Compound & Space group & Theory & Density [g/cm³] \\
\hline
monoclinic Bi$_2$Ni$_5$O$_{12}$ & C2/m, #12 & r2SCAN+rVV10 & 6.90 \\